Simulation summary

DFT-r2SCAN predicts that Ca6AuAg [I4/mmm] has a lattice parameter a of 5.267 Å and a c-axis lattice parameter of 19.06 Å.